Computed values

formula  functional  remark  result
ε-GaSe(0001)/rhombohedral CaUO4(01-12) junction  r2SCAN+rVV10  -  work of separation 0.424 J/m²; shortest distance across 3.21 Å; interface dipole -0.393 eV
orthorhombic Cu2GeTe3(010)/tetragonal La2Pd2O5(100) junction  r2SCAN+rVV10  this method failed a lab check: work of separation  work of separation 0.788 J/m²
cubic Rb2PtCl6(100)/cubic MgTe2(100) junction  r2SCAN+rVV10  -  work of separation 0.216 J/m²; shortest distance across 2.78 Å; interface dipole -1.14 eV
cubic HfW2(111)/hexagonal Mg(0001) junction  r2SCAN+rVV10  -  work of separation 3.63 J/m²; shortest distance across 2.92 Å; contact potential 1.14 eV